Calculated properties

Crystal & Symmetry & Method & Real relative permittivity (n² − k²) at 633 nm & Im(ε) at 633 nm \\
\hline
hexagonal Cu$_{6}$AlSn & P$\bar{6}$m2 & r²SCAN & -5.5 & 4.3 \\
orthorhombic LaZn & Pnma & r²SCAN & -10 & 21 \\
PrCo₂As₂ & I4/mmm, No. 139 & r²SCAN & 2.0 & 14 \\
Ni2CuIn & I4/mmm & r²SCAN & -5.4 & 13 \\
orthorhombic Ca$_{5}$LaIn$_{6}$ & Cmmm & r²SCAN & -7.4 & 16 \\
tetragonal GdCo$_{2}$Si$_{2}$ & I4/mmm & r²SCAN & -0.45 & 14 \\
orthorhombic Mg$_{8}$Au$_{2}$Ge & Immm & r²SCAN & 4.7 & 30 \\
hexagonal Cu$_{3}$Au$_{3}$Ga & P6$_{3}$/m & r²SCAN & -15 & 8.0 \\
tetragonal TaAgAu & P4/nmm & r²SCAN & -8.6 & 16 \\
Ba3Cu2Zn2As4 & P-3m1 & r2SCAN+rVV10 & 15 & 13 \\
LaCuSbO & P4/nmm & r²SCAN & 5.8 & 1.7 \\
hexagonal YAgIn & P6$_{3}$/mmc & r²SCAN & -6.0 & 12 \\
rhombohedral LaIrZnAl & R3m & r²SCAN & -6.6 & 11 \\
Ni5CuAl2 & I4/mmm & r²SCAN & -11 & 24 \\
tetragonal HfTaFe$_{2}$ & P4/mmm & r²SCAN & 6.8 & 25 \\
CaAgGe2 & P21/m & r²SCAN & 6.1 & 13 \\